ωB97X-D3(BJ) run on gaseous SOBr2⁺, doublet, cation of: thionyl bromide finished: S-O distance = 1.431 Å, S-Br distance (center to ligand) = 2.127 Å, Br-S-Br angle = 108 degrees, Br-S-O angle = 115 degrees
ωB97X-D3(BJ) run on gaseous SOBr2, name: thionyl bromide finished: S-O distance = 1.439 Å, S-Br distance (center to ligand) = 2.231 Å, Br-S-Br angle = 97 degrees, Br-S-O angle = 108 degrees
ωB97X-D3(BJ) run on gaseous SO⁻, doublet, anion of: sulfur monoxide finished: S-O distance = 1.566 Å
ωB97X-D3(BJ) run on gaseous S(OMe)2⁻, doublet, anion of: dimethoxosulfur finished: S-O distance (center to ligand) = 1.859 Å, O-S-O angle = 160 degrees
ωB97X-D3(BJ) run on gaseous SOBr⁻, triplet, anion of: bromooxosulfur (remark: a ground state's spin is unsure) finished: S-O distance = 1.498 Å, S-Br distance = 3.070 Å, Br-S-O angle = 180 degrees
ωB97X-D3(BJ) run on gaseous S(O)H2⁺, doublet, cation of: dihydridooxosulfur finished: S-O distance = 1.489 Å, S-H distance (center to ligand) = 1.363 Å, H-S-H angle = 102 degrees, H-S-O angle = 109 degrees
ωB97X-D3(BJ) run on gaseous SO2Br2⁺, doublet, cation of: dibromodioxosulfur finished: S-O distance (center to ligand) = 1.404 Å, S-Br distance (center to ligand) = 2.233 Å, Br-S-Br angle = 79 degrees, Br-S-O angle = 110 degrees, O-S-O angle = 128 degrees
ωB97X-D3(BJ) run on gaseous SO2H2⁻, doublet, anion of: dihydridodioxosulfur (remark: the ion is at best metastable) finished: S-O distance (center to ligand) = 1.479 Å, S-H distance (center to ligand) = 1.497 Å, H-S-H angle = 148 degrees, H-S-O angle = 98 degrees, O-S-O angle = 118 degrees